Simulation summary

| Crystal | Symmetry | Case | Theory | Result | experimental value |
|---|---|---|---|---|---|
| TlFeS₂ | I4̄2d | - | DFT (r2SCAN) | density 5.36 g/cm³; cohesive energy 3.70 eV/atom | TlFeS2 (raguinite): density = 6.4 g/cm³ |
| LiTi2S4 | P-3m1 | - | DFT (r2SCAN) | density 3.10 g/cm³; energy above competing phases 22 meV/atom; cohesive energy 4.83 eV/atom; states at Fermi level 0.51 per eV per atom | - |
| TaRe₃ | Pm3̄m | ISPIN = 1 | DFT (r2SCAN) | density 19.77 g/cm³; cohesive energy 7.57 eV/atom; states at Fermi level 0.92 per eV per atom | TaRe3 (I-43m): density = 19.3 g/cm³ (approximate) |
| Li2Sr | P63/mmc | - | DFT (r2SCAN) | density 1.71 g/cm³; energy above competing phases -1 meV/atom; cohesive energy 1.66 eV/atom; states at Fermi level 0.64 per eV per atom | - |